Fr₂Li₂GeO₄ in P1̄, triclinic
functional: r2SCAN
nearest neighbours (Ge–O): 1.74 Å
nearest neighbours (Li–O): 1.89 Å
nearest neighbours (Fr–O): 2.96 Å

Ca₅Ga₂P₆ in Pbam, orthorhombic
functional: r2SCAN
nearest neighbours (P–P): 2.25 Å
nearest neighbours (Ga–P): 2.37 Å
nearest neighbours (Ca–P): 2.90 Å

LaYCu₁₀ in Pmmm, orthorhombic
functional: r2SCAN
nearest neighbours (Cu–Cu): 2.47 Å
nearest neighbours (Y–Cu): 2.87 Å
nearest neighbours (La–Cu): 2.95 Å

BaAlUO5 in C2/c
functional: r2SCAN+U
nearest neighbours (Al–O): 1.79 Å
nearest neighbours (U–O): 2.10 Å
nearest neighbours (Ba–O): 2.58 Å

C₁₀H₁₂N₂O₆SZn in C2/c, monoclinic
functional: r2SCAN+rVV10
nearest neighbours (H–O): 0.99 Å
nearest neighbours (H–C): 1.08 Å
nearest neighbours (N–C): 1.33 Å
nearest neighbours (O–S): 1.48 Å
nearest neighbours (Zn–O): 2.06 Å

tantalum triselenide (TaSe₃) in P2₁/m, monoclinic
functional: r2SCAN+rVV10
nearest neighbours (Se–Se): 2.61 Å
nearest neighbours (Ta–Se): 2.62 Å

Na₂TlAcBr₆ in R3, rhombohedral
functional: r2SCAN+rVV10
nearest neighbours (Na–Br): 2.89 Å
nearest neighbours (Ac–Br): 3.04 Å
nearest neighbours (Tl–Br): 3.24 Å

YFe2Al3 in Cmcm
functional: r2SCAN
nearest neighbours (Fe–Al): 2.44 Å
nearest neighbours (Y–Al): 3.07 Å